Relaxed structures from a DFT study of interstitial O near the interface of amorphous HfO2 on amorphous InGa3Zn2O8

They can include metastable forms and reference structures, such as a clean host or a free molecule. Learned potentials proposed many of the starting structures, and made any amorphous part.

A periodic cell (Ga30Hf40In10O161Zn20, charge +1, net moment 1 μB), relaxed in r2SCAN:
261
Lattice="11 0 0 0 11 0 0 0 25.96" pbc="T T T"
O 6.341 8.356 0.01
Ga 0.892 4.817 0.222
O 0.637 1.298 0.359
Ga 1.837 9.315 0.563
O 4.542 5.714 0.74
O 4.297 10.972 0.659
O 0.612 7.969 0.797
O 3.487 8.441 0.918
Zn 4.778 1.873 0.998
O 10.29 5.798 0.962
In 9.726 2.435 1.081
O 7.702 9.943 1.345
Zn 7.287 0.843 1.727
O 1.855 5.484 1.706
O 7.199 5.857 1.713
Zn 7.103 7.955 1.806
In 9.791 9.818 1.842
O 1.035 10.335 1.926
Ga 1.401 1.282 2.112
O 6.232 2.611 2.144
Zn 5.73 4.564 2.103
Ga 4.515 9.764 2.098
O 3.159 2.008 2.17
Ga 0.524 6.755 2.288
O 9.074 7.77 2.328
O 0.589 3.025 2.357
O 9.341 0.863 2.465
Ga 8.907 5.594 2.544
In 3.477 6.757 2.476
O 8.899 3.71 2.558
Zn 2.653 3.818 2.709
O 5.244 8.07 2.862
O 5.77 0.053 2.977
O 1.713 7.856 3.165
O 4.25 4.893 3.385
O 3.347 10.158 3.475
Zn 7.563 2.85 3.64
O 10.596 5.783 3.573
Zn 4.051 1 3.708
Ga 1.506 9.668 3.728
Ga 0.168 4.05 3.871
O 1.171 0.762 4.043
O 10.298 9.652 3.991
O 8.172 6.057 4.292
In 10.081 0.805 4.498
In 9.065 7.952 4.488
Ga 6.75 10.661 4.464
O 1.898 4.236 4.564
Ga 5.458 7.899 4.713
O 7.11 8.898 4.688
O 8.01 1.003 4.916
O 3.454 6.891 4.872
O 10.23 2.966 5.022
O 6.602 3.567 5.098
O 3.679 1.993 5.25
Ga 3.454 5.046 5.161
Ga 7.2 5.201 5.553
O 1.61 9.344 5.584
O 5.881 6.449 5.715
O 5.852 0.273 5.948
In 1.884 1.307 5.995
Ga 2.738 8.037 6.095
Zn 5.054 2.918 6.161
O 4.552 8.716 6.315
O 10.806 0.361 6.539
O 9.722 7.928 6.457
Ga 7.44 1.152 6.747
Zn 0 9.348 6.661
Ga 10.403 3.425 6.791
O 4.066 4.543 6.836
Ga 4.702 10.416 7.07
O 1.025 2.699 7.301
O 7.894 5.213 7.29
O 10.481 5.177 7.265
O 3 0.067 7.376
Zn 5.61 7.247 7.406
O 6.29 2.347 7.571
O 9.06 2.341 7.572
Ga 9.072 6.649 7.611
O 1.987 7.474 7.678
O 8.294 10.79 7.752
Ga 9.916 0.645 8.197
Zn 0.881 5.925 8.217
O 7.368 7.68 8.199
O 0.341 9.883 8.65
O 5.747 10.445 8.567
In 7.652 3.631 8.695
Ga 4.174 4.691 8.76
Ga 7.393 9.458 8.795
O 4.497 6.687 8.878
Ga 2.156 10.396 8.877
Zn 1.715 2.697 9.014
Zn 5.446 1.527 9.15
O 3.721 2.896 9.122
O 10.157 6.938 9.197
Ga 2.795 7.436 9.409
O 2.308 5.514 9.544
O 3.412 9.217 9.532
O 5.96 4.647 9.577
O 1.912 0.821 9.975
O 9.892 1.053 10.038
Ga 10.661 8.73 9.984
O 7.125 2.089 10.097
O 8.885 9.402 10.088
In 6.296 6.658 10.159
O 6.339 8.844 10.425
O 8.791 4.196 10.487
O 1.29 7.899 10.582
O 1.071 3.207 10.747
Ga 9.51 5.904 10.671
Ga 4.798 9.905 10.659
O 4.792 0.721 10.75
Ga 8.269 0.951 10.965
Zn 0.463 0.498 11.154
In 3.314 2.073 11.156
O 8.12 6.923 11.157
Ga 1.802 4.898 11.33
Zn 7.169 3.451 11.633
O 3.475 4.106 11.63
Ga 7.858 8.87 11.604
O 10.954 5.395 11.664
O 0.02 9.647 11.844
O 5.136 6.637 11.889
In 10.249 3.162 11.986
O 7.534 10.739 12.128
O 4.395 9.365 12.363
O 8.383 2.083 12.488
Ga 4.752 5.016 12.521
Ga 1.091 8.102 12.481
O 2.043 6.39 12.784
O 2.872 1.085 12.924
O 0.052 1.345 12.882
O 6.009 3.813 13.068
Zn 5.605 8.074 13.162
O 7.481 8.362 13.292
O 1.229 3.78 13.357
Zn 10.353 10.486 13.443
O 10.597 7.452 13.49
Zn 3.387 10.312 13.592
O 9.561 4.323 13.677
Hf 0.217 5.529 13.841
Hf 7.34 0.79 14.017
O 2.075 8.689 14.048
Hf 1.641 2.047 14.123
O 4.123 5.246 14.278
Zn 8.925 7.87 14.392
Hf 3.107 6.943 14.631
O 8.856 10.72 14.643
O 5.664 1.833 14.877
O 4.878 7.887 14.954
O 0.334 10.667 15.129
Hf 5.105 3.737 15.178
O 6.126 10.46 15.224
O 8.417 2.121 15.283
O 1.612 5.757 15.349
O 3.134 2.786 15.471
Hf 8.573 4.17 15.485
O 3.056 10.81 15.453
O 6.753 4.907 15.62
O 8.992 6.242 15.592
O 10.26 5.574 15.79
O 0.568 2.068 15.86
O 8.022 8.355 16.04
Hf 9.894 0.874 16.077
Hf 1.534 9.467 16.14
Hf 4.746 0.582 16.3
Hf 6.12 8.743 16.385
O 2.652 7.644 16.604
O 10.947 8.077 16.723
Hf 1.977 2.834 17.212
O 5.164 3.851 17.19
Hf 0.848 6.331 17.171
O 0.413 4.115 17.282
O 8.5 4.262 17.502
O 4.694 9.749 17.489
O 9.894 10.414 17.518
O 5.468 7.135 17.592
O 6.087 1.102 17.739
Hf 6.764 5.511 17.807
Hf 9.029 8.493 17.785
O 3.569 1.654 17.901
O 9.618 1.883 17.859
O 2.076 10.002 17.943
O 2.289 4.791 18.075
O 7.276 9.511 18.159
Hf 3.661 8.062 18.422
O 1.113 1.614 18.614
O 8.185 6.779 18.604
Hf 10.059 3.663 18.834
Hf 5.298 2.727 18.886
O 10.762 5.778 18.889
O 1.67 7.473 19
Hf 10.205 0.46 19.227
Hf 2.73 0.383 19.385
Hf 6.594 10.982 19.418
O 6.094 4.679 19.456
O 10.114 8.384 19.57
O 3.818 6.373 19.666
O 7.017 2.078 19.864
Hf 1.781 5.599 20.018
O 3.476 9.379 20.037
O 4.71 0.894 20.058
O 8.802 4.509 20.135
O 0.817 10.71 20.244
O 8.517 10.806 20.198
O 0.758 3.868 20.278
O 9.894 2.107 20.448
Hf 9.441 6.448 20.404
O 4.174 3.391 20.458
Hf 0.879 8.715 20.568
O 2.391 1.562 21.141
O 6.248 9.772 21.077
Hf 4.757 5.268 21.193
Hf 7.694 3.253 21.336
O 0.4 6.723 21.3
O 8.086 7.646 21.322
Hf 0.591 2.287 21.538
O 2.678 5.55 21.798
Hf 4.433 9.008 21.887
Hf 8.208 9.583 21.874
Hf 4.231 1.976 22.046
O 6.646 4.86 21.996
O 5.334 7.142 22.003
O 10.349 9.393 21.998
O 2.322 8.393 22.095
O 9.13 5.586 22.389
O 6.256 2.12 22.511
O 4.216 10.924 22.532
O 4.268 3.949 22.922
Hf 7.276 6.622 22.94
O 8.732 2.778 22.994
O 0.497 3.47 23.123
Hf 1.671 6.745 23.123
O 0.468 0.914 23.229
O 7.321 8.637 23.543
O 8.752 10.724 23.534
Hf 10.748 10.13 23.808
Hf 9.659 4.386 23.919
O 3.192 1.686 24.037
O 0.378 8.17 24.004
O 4.317 8.882 24.023
Hf 7.119 2.159 24.42
O 3.144 6.343 24.424
O 0.346 5.76 24.526
O 5.841 5.935 24.475
Hf 3.938 10.823 24.567
O 6.09 0.26 24.669
Hf 1.286 2.174 24.665
O 8.572 6.412 24.68
Hf 4.17 4.456 24.812
O 1.926 10.243 24.948
O 8.061 3.856 25.132
Hf 7.538 9.945 25.18
O 5.44 2.966 25.406
Hf 10.221 7.322 25.422
Hf 4.685 7.426 25.384
O 10.703 3.472 25.53
O 2.357 3.803 25.489
O 9.651 9.374 25.555
Zn 7.233 5.438 25.824
O 8.216 1.209 25.888

A periodic cell (Ga30Hf40In10O161Zn20, charge +1, net moment 1 μB), relaxed in r2SCAN:
261
Lattice="11 0 0 0 11 0 0 0 25.96" pbc="T T T"
O 6.29 8.379 0.005
Ga 0.86 4.828 0.216
O 0.625 1.318 0.374
Ga 1.806 9.346 0.556
O 4.513 5.726 0.736
O 4.271 10.976 0.661
O 0.521 8.049 0.827
O 3.442 8.447 0.915
Zn 4.766 1.875 0.996
O 10.268 5.817 0.957
In 9.725 2.426 1.095
O 7.691 9.953 1.323
Zn 7.278 0.844 1.717
O 1.831 5.504 1.689
O 7.173 5.855 1.721
Zn 7.079 7.963 1.79
In 9.784 9.805 1.828
O 1.037 10.361 1.936
Ga 1.401 1.289 2.125
O 6.224 2.605 2.14
Zn 5.718 4.558 2.105
Ga 4.495 9.764 2.097
O 3.155 2.018 2.177
Ga 0.505 6.771 2.278
O 9.034 7.775 2.329
O 0.589 3.034 2.371
O 9.334 0.851 2.467
Ga 8.892 5.598 2.534
In 3.464 6.756 2.476
O 8.892 3.712 2.555
Zn 2.635 3.829 2.707
O 5.229 8.07 2.855
O 5.765 0.047 2.979
O 1.706 7.854 3.162
O 4.241 4.887 3.379
O 3.341 10.159 3.482
Zn 7.559 2.846 3.632
O 10.587 5.793 3.566
Zn 4.053 1.002 3.705
Ga 1.499 9.662 3.729
Ga 0.166 4.064 3.883
O 10.307 9.638 3.983
O 1.171 0.759 4.056
O 8.173 6.046 4.289
In 10.085 0.795 4.5
In 9.065 7.942 4.487
Ga 6.748 10.646 4.462
O 1.897 4.261 4.568
Ga 5.458 7.876 4.707
O 7.107 8.882 4.683
O 8.019 0.977 4.925
O 3.47 6.886 4.865
O 10.236 2.962 5.026
O 6.601 3.554 5.092
Ga 3.469 5.037 5.166
O 3.685 1.976 5.259
Ga 7.213 5.183 5.549
O 1.621 9.331 5.591
O 5.891 6.429 5.715
O 5.871 0.241 5.967
In 1.905 1.247 6.006
Ga 2.757 8.027 6.099
Zn 5.069 2.89 6.168
O 4.574 8.689 6.327
O 10.818 0.335 6.546
O 9.735 7.904 6.454
Zn 0.009 9.326 6.668
Ga 7.46 1.107 6.757
Ga 10.445 3.397 6.795
O 4.086 4.521 6.84
Ga 4.738 10.378 7.098
O 1.062 2.659 7.303
O 10.525 5.148 7.28
O 7.931 5.19 7.275
O 3.034 0.024 7.386
Zn 5.651 7.231 7.406
O 6.321 2.32 7.567
O 9.098 2.314 7.572
Ga 9.119 6.613 7.61
O 2.038 7.436 7.685
O 8.324 10.759 7.775
Ga 9.941 0.63 8.209
Zn 0.935 5.887 8.229
O 7.403 7.644 8.229
O 0.384 9.843 8.65
O 5.782 10.402 8.597
In 7.696 3.6 8.671
Ga 4.22 4.654 8.768
Ga 7.445 9.424 8.834
O 4.556 6.647 8.882
Ga 2.199 10.335 8.883
Zn 1.788 2.636 9.001
O 3.784 2.852 9.128
Zn 5.477 1.513 9.163
O 10.203 6.911 9.2
Ga 2.861 7.392 9.412
O 3.474 9.176 9.542
O 6.02 4.615 9.592
O 2.368 5.462 9.55
O 1.971 0.764 9.974
Ga 10.716 8.701 9.996
O 9.925 1.028 10.05
O 7.182 2.041 10.078
O 8.943 9.354 10.114
In 6.356 6.64 10.162
O 8.857 4.165 10.452
O 6.426 8.832 10.472
O 1.352 7.856 10.56
O 1.158 3.121 10.749
Ga 9.573 5.874 10.666
Ga 4.862 9.881 10.662
O 4.861 0.7 10.782
Ga 8.304 0.915 10.993
Zn 0.511 0.456 11.146
In 3.341 2.007 11.185
O 8.174 6.87 11.193
Ga 1.864 4.813 11.337
Zn 7.207 3.46 11.548
O 3.555 4.051 11.623
O 0.009 5.292 11.638
Ga 7.948 8.816 11.662
O 0.094 9.624 11.838
O 5.144 6.686 11.862
In 10.279 3.112 11.961
O 7.681 10.679 12.202
Ga 1.183 8.067 12.444
O 4.488 9.35 12.372
O 8.356 2.085 12.492
Ga 4.736 5.075 12.492
O 0.036 1.305 12.85
O 2.139 6.347 12.779
O 2.88 0.982 12.94
O 6.158 4.03 12.976
Zn 5.69 8.064 13.184
O 1.359 3.737 13.328
O 10.632 7.384 13.278
O 7.597 8.271 13.372
Zn 10.367 10.426 13.45
Zn 3.459 10.23 13.623
O 9.744 4.16 13.757
Hf 0.295 5.492 13.802
O 2.097 8.637 14.045
Hf 7.42 0.826 14.058
Hf 1.632 1.983 14.097
O 4.255 5.268 14.325
Zn 9.023 7.459 14.326
O 5.736 1.988 14.728
Hf 3.156 6.943 14.684
O 8.893 10.687 14.725
Hf 5.594 3.964 15.031
O 4.895 7.963 14.956
O 0.439 10.697 15.078
O 8.509 2.156 15.312
O 1.655 5.692 15.341
O 6.091 10.601 15.26
O 3.128 2.542 15.504
O 7.211 4.979 15.494
O 10.086 5.966 15.463
O 3.241 10.623 15.513
Hf 9.047 4.149 15.719
O 0.524 2.087 15.803
O 7.954 7.906 15.961
Hf 9.938 0.853 16.095
Hf 4.585 0.977 16.125
Hf 1.55 9.453 16.161
Hf 6.028 8.921 16.444
O 2.679 7.68 16.606
O 10.946 8.11 16.758
O 8.293 6.873 16.906
O 10.902 4.117 16.981
Hf 0.615 6.183 17.031
O 5.378 3.964 17.081
Hf 1.828 2.991 17.165
O 5.44 7.171 17.525
O 10.022 10.404 17.53
O 5.937 1.18 17.623
O 8.401 4.353 17.689
Hf 6.702 5.545 17.804
O 3.47 1.859 17.897
O 9.512 1.867 17.871
Hf 9.18 8.528 17.905
O 7.418 9.603 17.887
O 4.837 9.722 17.864
O 2.083 10.135 17.898
O 2.11 4.848 18
Hf 3.635 8.045 18.453
O 1.019 1.816 18.608
Hf 5.253 2.795 18.846
Hf 10.012 3.679 18.86
O 10.655 5.812 18.864
O 7.988 6.952 19.007
O 1.643 7.533 19.028
Hf 6.424 10.932 19.239
Hf 2.654 0.498 19.337
Hf 10.092 0.483 19.26
O 6.063 4.693 19.488
O 10.138 8.432 19.612
O 3.827 6.409 19.66
O 6.917 2.044 19.807
Hf 1.766 5.64 19.926
O 4.621 0.909 19.988
O 3.247 9.41 20.098
O 8.387 10.763 20.081
O 0.766 10.788 20.193
O 0.666 3.949 20.31
O 8.823 4.516 20.262
O 9.818 2.109 20.477
O 4.152 3.413 20.453
Hf 9.48 6.445 20.539
Hf 0.985 8.787 20.573
O 6.151 9.743 20.937
O 2.339 1.617 21.144
Hf 4.732 5.293 21.21
Hf 7.602 3.236 21.295
O 0.419 6.781 21.287
O 8.078 7.673 21.352
Hf 0.537 2.33 21.532
O 2.649 5.578 21.746
Hf 8.123 9.629 21.824
Hf 4.374 9.035 21.881
Hf 4.185 2.002 22.035
O 6.638 4.887 22.015
O 5.29 7.166 22.012
O 10.286 9.467 21.957
O 2.292 8.424 22.174
O 6.209 2.128 22.502
O 9.144 5.698 22.492
O 4.212 10.951 22.523
O 4.233 3.968 22.921
O 8.681 2.815 22.956
Hf 7.221 6.663 22.973
O 0.464 3.49 23.133
Hf 1.629 6.738 23.106
O 0.414 0.943 23.225
O 7.2 8.703 23.49
O 8.674 10.757 23.492
Hf 10.677 10.15 23.769
Hf 9.637 4.369 23.913
O 3.161 1.702 24.023
O 0.322 8.185 23.973
O 4.282 8.91 24.02
Hf 7.089 2.187 24.413
O 3.106 6.351 24.415
O 0.309 5.776 24.532
O 5.792 5.955 24.475
Hf 3.914 10.846 24.565
O 6.058 0.297 24.683
Hf 1.259 2.172 24.666
O 8.472 6.546 24.741
Hf 4.135 4.473 24.817
O 1.902 10.275 24.944
O 8.019 3.905 25.098
Hf 7.494 9.957 25.158
O 5.412 2.985 25.407
Hf 10.184 7.344 25.408
Hf 4.633 7.448 25.378
O 10.668 3.48 25.534
O 2.322 3.811 25.484
O 9.599 9.406 25.511
Zn 7.19 5.469 25.829
O 8.199 1.253 25.878

A periodic cell (Ga30Hf40In10O161Zn20, charge +2), relaxed in r2SCAN:
261
Lattice="11 0 0 0 11 0 0 0 25.96" pbc="T T T"
O 6.351 8.354 0.013
Ga 0.898 4.811 0.22
O 0.628 1.295 0.362
Ga 1.839 9.316 0.56
O 4.55 5.711 0.743
O 4.31 10.97 0.658
O 0.57 8.007 0.828
O 3.487 8.436 0.908
Zn 4.776 1.873 0.992
O 10.298 5.804 0.967
In 9.725 2.429 1.078
O 7.696 9.937 1.344
Zn 7.279 0.833 1.726
O 1.864 5.486 1.699
O 7.205 5.851 1.71
Zn 7.107 7.943 1.79
In 9.812 9.801 1.828
O 1.058 10.343 1.931
Ga 1.405 1.284 2.109
Zn 5.73 4.56 2.095
Ga 4.521 9.761 2.092
O 3.164 2.01 2.171
O 6.237 2.605 2.15
Ga 0.542 6.751 2.289
O 9.036 7.771 2.331
O 0.592 3.028 2.36
O 9.334 0.845 2.455
Ga 8.915 5.593 2.543
In 3.493 6.755 2.466
O 8.899 3.707 2.557
Zn 2.657 3.82 2.709
O 5.256 8.07 2.854
O 5.787 0.055 2.977
O 1.734 7.854 3.162
O 4.258 4.89 3.387
O 3.369 10.155 3.482
Zn 7.569 2.846 3.648
O 10.603 5.789 3.573
Zn 4.059 1.002 3.703
Ga 1.524 9.667 3.723
Ga 0.174 4.053 3.875
O 1.174 0.761 4.043
O 10.3 9.639 3.979
O 8.18 6.045 4.297
In 10.082 0.793 4.489
In 9.055 7.952 4.493
Ga 6.751 10.659 4.476
O 1.905 4.241 4.567
Ga 5.455 7.896 4.71
O 7.104 8.897 4.703
O 8.013 1.004 4.915
O 3.469 6.899 4.872
O 10.235 2.959 5.018
O 6.621 3.549 5.125
Ga 3.462 5.054 5.161
O 3.684 1.986 5.251
Ga 7.205 5.198 5.559
O 1.615 9.35 5.581
O 5.882 6.442 5.71
O 5.859 0.278 5.963
In 1.881 1.305 5.991
Ga 2.744 8.044 6.092
Zn 5.052 2.917 6.162
O 4.557 8.721 6.324
O 10.797 0.356 6.537
O 9.719 7.928 6.46
Ga 7.447 1.172 6.745
Zn 0.002 9.345 6.653
Ga 10.4 3.416 6.787
O 4.066 4.541 6.839
Ga 4.7 10.423 7.076
O 1.022 2.691 7.304
O 7.888 5.217 7.3
O 10.477 5.17 7.259
O 2.999 0.075 7.379
Zn 5.606 7.243 7.398
O 6.277 2.348 7.588
O 9.049 2.339 7.569
Ga 9.075 6.645 7.61
O 1.986 7.476 7.671
O 8.28 10.796 7.753
Ga 9.911 0.635 8.196
Zn 0.888 5.919 8.188
O 7.359 7.683 8.2
O 0.34 9.879 8.646
O 5.726 10.458 8.598
In 7.655 3.636 8.702
Ga 4.175 4.692 8.76
Ga 7.393 9.462 8.788
O 4.497 6.688 8.877
Ga 2.15 10.398 8.873
Zn 1.714 2.681 9.015
O 3.731 2.888 9.133
Zn 5.436 1.554 9.164
O 10.156 6.928 9.197
Ga 2.794 7.438 9.401
O 2.31 5.509 9.524
O 3.407 9.219 9.531
O 5.96 4.648 9.585
O 1.912 0.815 9.984
O 9.891 1.049 10.036
Ga 10.664 8.718 9.973
O 7.12 2.084 10.105
In 6.302 6.663 10.145
O 8.89 9.399 10.069
O 6.347 8.848 10.429
O 8.79 4.188 10.496
O 1.291 7.889 10.582
Ga 4.809 9.922 10.619
Ga 9.513 5.893 10.67
O 4.792 0.743 10.759
O 1.093 3.204 10.755
Ga 8.275 0.95 10.971
Zn 0.458 0.48 11.155
In 3.29 2.088 11.178
O 8.126 6.926 11.153
Ga 1.805 4.913 11.306
Zn 7.182 3.465 11.643
O 3.473 4.128 11.632
Ga 7.877 8.874 11.588
O 10.957 5.382 11.664
O 10.995 9.626 11.84
O 5.14 6.657 11.882
In 10.271 3.15 12.019
O 7.558 10.724 12.138
O 4.422 9.407 12.348
O 8.386 2.085 12.49
Ga 4.755 5.032 12.521
Ga 1.073 8.098 12.482
O 2.027 6.384 12.786
O 2.891 1.079 12.936
O 0.064 1.325 12.884
O 6 3.816 13.059
Zn 5.597 8.094 13.135
O 7.491 8.305 13.272
O 1.199 3.738 13.385
Zn 10.334 10.492 13.437
O 10.573 7.444 13.511
Zn 3.381 10.298 13.598
O 9.547 4.351 13.69
Hf 0.235 5.512 13.834
Hf 7.324 0.809 14.027
O 2.076 8.686 14.028
Hf 1.663 2.015 14.168
O 4.135 5.271 14.276
Zn 8.917 7.859 14.412
Hf 3.107 6.955 14.643
O 8.835 10.73 14.642
O 5.648 1.85 14.882
O 4.882 7.914 14.928
O 0.308 10.625 15.12
Hf 5.104 3.755 15.181
O 6.101 10.476 15.209
O 8.413 2.131 15.287
O 1.615 5.739 15.343
O 3.026 10.822 15.441
O 3.123 2.825 15.492
Hf 8.581 4.155 15.503
O 6.775 4.915 15.592
O 8.994 6.293 15.677
O 10.248 5.644 15.78
O 0.584 2.006 15.885
O 8.039 8.414 16.006
Hf 9.891 0.855 16.087
Hf 1.505 9.449 16.164
Hf 4.71 0.604 16.298
Hf 6.112 8.766 16.383
O 2.666 7.652 16.597
O 10.965 8.045 16.749
Hf 1.94 2.932 17.248
O 5.2 3.87 17.188
O 0.269 4.096 17.194
Hf 0.873 6.256 17.191
O 8.462 4.265 17.512
O 4.693 9.76 17.486
O 9.925 10.396 17.523
O 5.47 7.145 17.567
O 6.062 1.107 17.729
Hf 6.749 5.51 17.815
Hf 9.069 8.463 17.781
O 3.539 1.688 17.895
O 9.575 1.857 17.861
O 2.055 10.037 17.938
O 2.332 4.829 18.098
O 7.295 9.51 18.127
Hf 3.666 8.062 18.429
O 8.185 6.782 18.597
O 1.084 1.69 18.654
Hf 10.052 3.653 18.807
Hf 5.282 2.733 18.887
O 10.766 5.768 18.887
O 1.685 7.464 19
Hf 10.186 0.459 19.237
Hf 2.708 0.415 19.381
Hf 6.58 10.978 19.396
O 6.083 4.685 19.468
O 10.121 8.379 19.568
O 3.869 6.437 19.712
O 7.001 2.07 19.856
O 4.695 0.897 20.048
Hf 1.812 5.583 20.005
O 3.445 9.393 20.032
O 8.8 4.509 20.129
O 0.808 10.717 20.237
O 8.499 10.798 20.187
O 0.743 3.884 20.29
Hf 9.457 6.436 20.413
O 9.867 2.107 20.459
O 4.165 3.398 20.463
Hf 0.902 8.715 20.557
O 6.238 9.754 21.048
O 2.385 1.565 21.152
Hf 4.779 5.269 21.207
Hf 7.71 3.235 21.325
O 0.414 6.727 21.294
O 8.091 7.634 21.319
Hf 0.581 2.294 21.529
O 2.696 5.549 21.798
Hf 4.428 9.001 21.877
Hf 8.204 9.573 21.859
Hf 4.229 1.973 22.043
O 6.667 4.849 22.001
O 5.348 7.138 22.031
O 10.345 9.389 21.989
O 2.326 8.392 22.099
O 9.151 5.585 22.392
O 6.258 2.115 22.507
O 4.22 10.917 22.526
O 4.28 3.943 22.927
Hf 7.285 6.614 22.94
O 8.732 2.773 23
O 0.496 3.465 23.128
Hf 1.672 6.739 23.113
O 0.463 0.912 23.227
O 7.322 8.634 23.538
O 8.745 10.725 23.52
Hf 10.743 10.127 23.794
Hf 9.665 4.375 23.92
O 3.195 1.682 24.035
O 0.387 8.17 24.008
O 4.324 8.88 24.02
Hf 7.114 2.154 24.411
O 3.147 6.338 24.426
O 0.354 5.758 24.531
O 5.848 5.928 24.481
Hf 3.941 10.82 24.561
O 6.09 0.259 24.659
Hf 1.286 2.164 24.662
O 8.575 6.404 24.685
Hf 4.169 4.449 24.812
O 1.93 10.247 24.949
O 8.072 3.837 25.147
Hf 7.54 9.944 25.159
O 5.445 2.963 25.409
Hf 10.225 7.316 25.416
Hf 4.685 7.42 25.369
O 10.707 3.47 25.535
O 2.36 3.793 25.492
O 9.64 9.373 25.546
Zn 7.237 5.419 25.822
O 8.199 1.189 25.899
